DFT results

We ran r2SCAN meta-GGA on SnSi31O64 (C2) and found that its V/N is 14 Å3/atom.
We ran HSE06 hybrid DFT on Y3In2Ga3O12 (Ia-3d) and found that its theoretical energy band gap is 4.6 eV. Experimentally, Y3In2Ga3O12 (Ia-3d) has a band gap of 4.96 eV (powder, Cr3+-doped phosphor host).